According to DFT (r2SCAN), a freestanding (111) thin film (t = 0.78 nm) of RuAl (#221) (9 atomic layers, Al-terminated on both sides, T = 300 K, transport along [10-1], projected onto atomic spheres) has a proportion of the total ballistic conductance G<sub>bal</sub> in atomic plane 1 from the top (a plane of aluminum) of 2.9 %, a proportion of the total ballistic conductance G<sub>bal</sub> in atomic plane 2 from the top (a plane of ruthenium) of 30.6 %, a proportion of the total ballistic conductance G<sub>bal</sub> in atomic plane 3 from the top (a plane of aluminum) of 1.0 %, a proportion of the total ballistic conductance G<sub>bal</sub> in atomic plane 4 from the top (a plane of ruthenium) of 15.2 % and a proportion of the total ballistic conductance G<sub>bal</sub> in atomic plane 5 from the top (a plane of aluminum) of 0.7 %.
According to DFT (r2SCAN), a freestanding (111) thin film (t = 0.73 nm) of Mo (#229) (8 layers of atoms, upper face decorated with ordered chlorine adatoms (5.8 nm⁻²), J ∥ [10-1], T = 300 K, decomposed by projected weight in spheres around the atoms) has a proportion of the total ballistic conductance G<sub>bal</sub> in the chlorine adlayer of 0.4 %, a fraction of the ballistic conductance carried by layer 1 from the top of 12.9 %, a fraction of the ballistic conductance carried by layer 2 from the top of 5.9 %, a fraction of the ballistic conductance carried by layer 3 from the top of 13.2 %, a fraction of the ballistic conductance carried by layer 4 from the top of 5.1 % and a fraction of the ballistic conductance carried by layer 5 from the top of 10.2 %.
At the DFT (r2SCAN) level, an isolated [010] nanowire with a diameter of 1.32 nm, made of TiSi<sub>2</sub> (#70) (a < b < c setting, 81 atoms per repeat unit (Ti<sub>27</sub>Si<sub>54</sub>), T = 300 K, transport along the wire axis, projected onto atomic spheres) (remark: partly reconstructed from the ideal cut; the k-mesh may miscount a channel) shows a ballistic conductance fraction at undercoordinated sites of 64.0 %.
According to DFT (r2SCAN), a free-standing 0.67 nm thick (111) film of Nb (Im-3m) (7 atomic layers, 300 K, current along [10-1], by projection on atomic spheres) (remark: magnetic here, unlike the bulk, perhaps spuriously; functionals differ widely on its moments) has a fraction of the ballistic conductance carried by layer 1 from the top of 18.8 %, a fraction of the ballistic conductance carried by layer 2 from the top of 17.7 %, a fraction of the ballistic conductance carried by layer 3 from the top of 9.5 % and a fraction of the ballistic conductance carried by layer 4 from the top of 8.2 %.
According to DFT (r2SCAN), a free-standing 1.09 nm thick (110) film of Ir (Fm-3m) (8 atomic layers, 300 K, current along [1-10], by projection on atomic spheres) (remark: a lower magnetic state may have been missed; magnetic here, unlike the bulk, perhaps spuriously; functionals differ widely on its moments) has a fraction of the ballistic conductance carried by layer 1 from the top of 15.8 %, a fraction of the ballistic conductance carried by layer 2 from the top of 13.7 %, a fraction of the ballistic conductance carried by layer 3 from the top of 9.9 % and a fraction of the ballistic conductance carried by layer 4 from the top of 10.6 %.
According to DFT (r2SCAN), a free-standing 1.07 nm thick (111) film of NiAl (Pm-3m) (13 atomic layers, both faces Al-terminated, with 7.1 F atoms/nm² adsorbed in an ordered layer on the top face, 300 K, current along [10-1], by projection on atomic spheres) has a proportion of the total ballistic conductance G<sub>bal</sub> in atomic plane 6 from the top (a plane of nickel) of 16.1 %, a proportion of the total ballistic conductance G<sub>bal</sub> in atomic plane 7 from the top (a plane of aluminum) of 1.5 %, a proportion of the total ballistic conductance G<sub>bal</sub> in atomic plane 8 from the top (a plane of nickel) of 17.4 %, a proportion of the total ballistic conductance G<sub>bal</sub> in atomic plane 9 from the top (a plane of aluminum) of 1.2 %, a proportion of the total ballistic conductance G<sub>bal</sub> in atomic plane 10 from the top (a plane of nickel) of 14.9 % and a proportion of the total ballistic conductance G<sub>bal</sub> in atomic plane 11 from the top (a plane of aluminum) of 1.5 %.
At the DFT (r2SCAN) level, a free-standing 1.75 nm thick (100) film of CoSi (P213) (32 atomic layers, both faces Co/Si-terminated and cut 1.32 Å above the next Co/Si layer, 300 K, current along the less conductive in-plane <100> axis, by projection on atomic spheres) (remark: magnetic here, unlike the bulk, perhaps spuriously; functionals differ widely on its moments) shows a proportion of the total ballistic conductance G<sub>bal</sub> in atomic plane 31 from the top (a plane of cobalt) of 12.1 % and a proportion of the total ballistic conductance G<sub>bal</sub> in atomic plane 32 from the top (a plane of silicon) of 1.9 %.
At the DFT (r2SCAN) level, a freestanding (100) thin film (t = 1.02 nm) of Al<sub>3</sub>Sc (#221) (5 atomic layers, Al-terminated on both sides, T = 300 K, transport along [010], projected onto atomic spheres) shows a proportion of the total ballistic conductance G<sub>bal</sub> in atomic plane 1 from the top (a plane of aluminum) of 15.8 %, a layer-resolved ballistic conductance fraction (layer 2 from the top, mixed Al–Sc plane) of 30.1 % and a proportion of the total ballistic conductance G<sub>bal</sub> in atomic plane 3 from the top (a plane of aluminum) of 8.3 %.